Simulation summary

With r2SCAN on r2SCAN+rVV10 geometries, we obtain for reacted ZnMe2 (split into CH3Zn (on Si) and CH3 (on Si)) on silicon (100) surface in the 2×1 reconstruction with one hydrogen atom bonded to each dimer atom (areal coverage of 0.85 per square nanometer) (remark: other products may be lower) an adsorbate-induced vacuum level shift relative to the adsorbate-free surface of -0.26 eV.

With HSE06 (relaxed in HSE06), we obtain for interstitial hydrogen in amorphous indium gallium zinc oxide (In:Ga:Zn = 3:1:2) (remark: a learned potential made the glass; probably too shallow; leaves out levels buried in the valence band) a standard deviation over sites of the occupied Kohn-Sham level of H, charge -1 of 0.20 eV.